Computed values

1. RbCdBiCl6 (P312): HSE06+BSE lowest direct exciton binding energy 1.263 eV, lowest bright exciton energy 3.821 eV, BSE refractive index at 589 nm 2.002
2. YNi2CuGa4 (R-3m): DFT (r2SCAN) cell volume per atom 15.3 Å³ per atom
3. FeTi2Si2 (C2/m): DFT (PBEsol) incompressibility 174 GPa
4. scheelite-type barium molybdate, Mn_Mo, 1 in 4: DFT (r2SCAN) total magnetic moment per cell 1 μB, maximum local spin moment 0.809 μB
5. ScTiGe4 (010) surface (Amm2), 3.7 Å film: DFT (PBEsol) electronic density of states near the Fermi level (within about 0.2 eV) 0.496 states/eV per atom
6. wolframite-type magnesium tungstate, La_W, 1 in 8: DFT (PBEsol) total magnetic moment per cell 3 μB, maximum local spin moment 0.603 μB
7. CdGePAs (Cc): hybrid DFT (HSE06) cell volume per atom 23.9 Å³ per atom
8. Fe3Pt (0001) surface (P63/mmc), 6.4 Å film: DFT (r2SCAN) workfunction 4.93 eV